compound, space group, system, method, result
In4As3P, Pmm2, interstitial H, "r²SCAN+rVV10, against HSE06's band edges", "ΔE_form(H_i, q = +1) at the VBM 1.06 eV"
SnTaO3, "C2, monoclinic", H(i), "r²SCAN, against HSE06's band edges", "ΔE_form(H_i, q = +1) at the VBM -0.03 eV"
In5SnSb3Te, "P1, triclinic", H(i), "r²SCAN+rVV10, against HSE06's band edges", "ΔE_form(H_i, q = +1) at the VBM 1.09 eV"
TbSeI, "Pmmn, orthorhombic", H(i), "r²SCAN+rVV10, against HSE06's band edges", "ΔE_form(H_i, q = +1) at the VBM 0.32 eV"
AgCuCdGeSe4, I-4, interstitial H, "r²SCAN, against HSE06's band edges", "ΔE_form(H_i, q = +1) at the VBM 0.94 eV"
CuIn2AsS2, "I-4m2, tetragonal", H(i), "r²SCAN, against HSE06's band edges", "ΔE_form(H_i, q = +1) at the VBM 0.73 eV"
Bi4As2S3, "P-3m1, trigonal", H(i), "r²SCAN+rVV10, against HSE06's band edges", "ΔE_form(H_i, q = +1) at the VBM 0.21 eV"
MgHg4S5, I-4m2, interstitial H, "r²SCAN+rVV10, against HSE06's band edges", "ΔE_form(H_i, q = +1) at the VBM 0.08 eV"
Cu2HgSnSe3S, Cm, interstitial H, "r²SCAN, against HSE06's band edges", "ΔE_form(H_i, q = +1) at the VBM 0.88 eV"
ordered InSb0.5As0.5, "P-4m2, tetragonal", H(i), "r²SCAN+rVV10, against HSE06's band edges", "ΔE_form(H_i, q = +1) at the VBM 1.29 eV"
Bi2O2S, Pnnm, interstitial H, "r²SCAN, against HSE06's band edges", "ΔE_form(H_i, q = +1) at the VBM -0.40 eV"
ordered Sn0.5Ge0.5Te, "Pm, monoclinic", H(i), "r²SCAN+rVV10, against HSE06's band edges", "ΔE_form(H_i, q = +1) at the VBM 1.52 eV"
CuHg2AlSe4, "I-4, tetragonal", H(i), "r²SCAN, against HSE06's band edges", "ΔE_form(H_i, q = +1) at the VBM 0.72 eV"
Bi4As2Se3, "P-3m1, trigonal", H(i), "r²SCAN+rVV10, against HSE06's band edges", "ΔE_form(H_i, q = +1) at the VBM 0.77 eV"
ScTeBr, "Pmmn, orthorhombic", H(i), "r²SCAN+rVV10, against HSE06's band edges", "ΔE_form(H_i, q = +1) at the VBM 1.29 eV"
Cu2In2SeS3, "C2, monoclinic", H(i), "r²SCAN, against HSE06's band edges", "ΔE_form(H_i, q = +1) at the VBM 0.84 eV"
c-Zr3N4, -, H(i), "r²SCAN, against HSE06's band edges", "ΔE_form(H_i, q = +1) at the VBM 0.61 eV"
CuIn3As2Se2, "P-4m2, tetragonal", H(i), "r²SCAN+rVV10, against HSE06's band edges", "ΔE_form(H_i, q = +1) at the VBM 0.99 eV"
Ag2SnTe2Se, "Cmc21, orthorhombic", H(i), "r²SCAN+rVV10, against HSE06's band edges", "ΔE_form(H_i, q = +1) at the VBM 1.05 eV"
CaBiSe2F, P4/nmm, interstitial H, "r²SCAN+rVV10, against HSE06's band edges", "ΔE_form(H_i, q = +1) at the VBM 0.39 eV"
TbSb3S6, P21/m, interstitial H, "the study of a defect (r²SCAN+rVV10, against HSE06's band edges)", "ΔE_form(H_i, q = +1) at the VBM 0.23 eV; ΔHf of the defect at EF = E_VBM + Eg/2 in its most favorable growth limit 0.99 eV"
RhSbTe, "P213, cubic", H(i), "r²SCAN+rVV10, against HSE06's band edges", "ΔE_form(H_i, q = +1) at the VBM 0.76 eV"
OsSe2, Pnnm, interstitial H, "r²SCAN, against HSE06's band edges", "ΔE_form(H_i, q = +1) at the VBM 0.95 eV"
Ag2CdSnTe4, "I-42m, tetragonal", H(i), "r²SCAN, against HSE06's band edges", "ΔE_form(H_i, q = +1) at the VBM 1.16 eV"